Simulation summary

formula & case & method & remark & result \\
\hline
initially bare β-Si3N4(10-10), after adsorbing 1.5 HCl per nm² & 1.32 nm² cell & r2SCAN+rVV10 & a rebuilt layer, which a real surface needn't reach & mean Bader charge before the modification (surface N bonded to 1 H of the added atoms) -2.28 e; mean Bader charge after the modification (surface N bonded to 1 H of the added atoms) -2.04 e; mean length of the intact back bonds to Si before the modification (surface N bonded to 1 H of the added atoms) 1.614 Å; mean length of the intact back bonds to Si after the modification (surface N bonded to 1 H of the added atoms) 1.690 Å \\
Si0.5Ge0.5(100)-(2×1), with one H on each dimer atom, after adsorbing 2.4 HCl per nm² & 1.23 nm² cell & r2SCAN+rVV10 & a rebuilt layer, which a real surface needn't reach; one random arrangement of the alloy & mean Bader charge before the modification (surface Ge bonded to 1 H of the added atoms) 0.14 e; mean Bader charge after the modification (surface Ge bonded to 1 H of the added atoms) 0.53 e; mean length of the intact back bonds to Ge, Si before the modification (surface Ge bonded to 1 H of the added atoms) 2.424 Å; mean length of the intact back bonds to Ge, Si after the modification (surface Ge bonded to 1 H of the added atoms) 2.397 Å \\
initially unpassivated silicon (111), 2×2 adatom model with rest atoms, after adsorbing 15.6 hydrogen atoms per nm² & 1.53 nm² cell & r2SCAN+rVV10 & a rebuilt layer, which a real surface needn't reach & mean Bader charge before the modification (surface Si bonded to 1 H of the added atoms) 0.03 e; mean Bader charge after the modification (surface Si bonded to 1 H of the added atoms) 0.67 e; mean length of the intact back bonds to Si before the modification (surface Si bonded to 1 H of the added atoms) 2.384 Å; mean length of the intact back bonds to Si after the modification (surface Si bonded to 1 H of the added atoms) 2.343 Å \\
rearranged configuration of F-bearing a-Al2O3 after HF adsorption at 5.4 molecules/nm² & 1.11 nm² cell & r2SCAN+rVV10 & a rebuilt layer, which a real surface needn't reach; one patch of a glass that a learned potential made & mean Bader charge before the modification (surface Al bonded to 1 F of the added atoms) 2.59 e; mean Bader charge after the modification (surface Al bonded to 1 F of the added atoms) 2.61 e; mean length of the intact back bonds to F, O before the modification (surface Al bonded to 1 F of the added atoms) 1.807 Å; mean length of the intact back bonds to F, O after the modification (surface Al bonded to 1 F of the added atoms) 1.850 Å \\
(101) face of low cristobalite (SiO2), initially with 4.9 surface F atoms/nm², following HF uptake of 0.6 molecules/nm² & 1.63 nm² cell & r2SCAN+rVV10 & a rebuilt layer, which a real surface needn't reach & mean Bader charge before the modification (surface Si bonded to 1 F of the added atoms) 3.36 e; mean Bader charge after the modification (surface Si bonded to 1 F of the added atoms) 3.37 e; mean length of the intact back bonds to O before the modification (surface Si bonded to 1 F of the added atoms) 1.614 Å; mean length of the intact back bonds to O after the modification (surface Si bonded to 1 F of the added atoms) 1.608 Å \\
AlN(10-10), with one NH2 on each top Al and one H on each top N, after adsorbing 4.3 HCl per nm² & 0.93 nm² cell & r2SCAN+rVV10 & - & mean Bader charge before the modification (surface N bonded to 1 H of the added atoms) -1.55 e; mean Bader charge after the modification (surface N bonded to 1 H of the added atoms) -1.49 e \\
initially bare Cu(110), after adsorbing 16.7 H per nm² & 0.72 nm² cell & r2SCAN+rVV10 & a rebuilt layer, which a real surface needn't reach & mean Bader charge before the modification (surface Cu bonded to 3 H of the added atoms) -0.01 e; mean Bader charge after the modification (surface Cu bonded to 3 H of the added atoms) 0.27 e; mean length of the intact back bonds to Cu before the modification (surface Cu bonded to 3 H of the added atoms) 2.488 Å; mean length of the intact back bonds to Cu after the modification (surface Cu bonded to 3 H of the added atoms) 2.536 Å \\
amine-functionalized monoclinic HfO2(001) with 3.8 NH2/nm² and 3.8 OH/nm², both in bridging sites, after HF adsorption at 5.7 molecules/nm² & 1.05 nm² cell & r2SCAN+rVV10 & a rebuilt layer, which a real surface needn't reach; the starting surface has a lower form & mean Bader charge before the modification (surface N bonded to 1 H of the added atoms) -1.33 e; mean Bader charge after the modification (surface N bonded to 1 H of the added atoms) -1.15 e; mean length of the intact back bonds to Hf before the modification (surface N bonded to 1 H of the added atoms) 2.200 Å; mean length of the intact back bonds to Hf after the modification (surface N bonded to 1 H of the added atoms) 2.374 Å \\
reconstructed, F-bearing fluorinated wurtzite ZnO(10-10) surface with 6.0 HF/nm² adsorbed & 1.34 nm² cell & r2SCAN+rVV10 & a rebuilt layer, which a real surface needn't reach & mean Bader charge before the modification (lifted surface O bonded to 1 H of the added atoms) -1.27 e; mean Bader charge after the modification (lifted surface O bonded to 1 H of the added atoms) -1.24 e; mean length of the intact back bonds to Zn before the modification (lifted surface O bonded to 1 H of the added atoms) 2.045 Å; mean length of the intact back bonds to Zn after the modification (lifted surface O bonded to 1 H of the added atoms) 1.939 Å \\
initially clean Al(110) after adsorption of 4.4 H atoms per nm² & 0.90 nm² cell & r2SCAN+rVV10 & a rebuilt layer, which a real surface needn't reach & mean Bader charge before the modification (surface Al bonded to 1 H of the added atoms) -0.07 e; mean Bader charge after the modification (surface Al bonded to 1 H of the added atoms) 0.54 e; mean length of the intact back bonds to Al before the modification (surface Al bonded to 1 H of the added atoms) 2.789 Å; mean length of the intact back bonds to Al after the modification (surface Al bonded to 1 H of the added atoms) 2.817 Å \\
Ru(0001), with a quarter layer of O in hcp hollows (2×2), after adsorbing 7.9 F per nm² & 1.01 nm² cell & r2SCAN+rVV10 & - & mean Bader charge before the modification (surface Ru bonded to 1 F of the added atoms) 0.18 e; mean Bader charge after the modification (surface Ru bonded to 1 F of the added atoms) 0.47 e; mean length of the intact back bonds to O, Ru before the modification (surface Ru bonded to 1 F of the added atoms) 2.615 Å; mean length of the intact back bonds to O, Ru after the modification (surface Ru bonded to 1 F of the added atoms) 2.606 Å \\
clean (110) surface of InP following HBr adsorption to a coverage of 6.1 molecules/nm² & 1.47 nm² cell & r2SCAN+rVV10 & a rebuilt layer, which a real surface needn't reach & mean Bader charge before the modification (surface P bonded to 1 H of the added atoms) -0.85 e; mean Bader charge after the modification (surface P bonded to 1 H of the added atoms) -0.13 e; mean length of the intact back bonds to In before the modification (surface P bonded to 1 H of the added atoms) 2.534 Å; mean length of the intact back bonds to In after the modification (surface P bonded to 1 H of the added atoms) 2.544 Å \\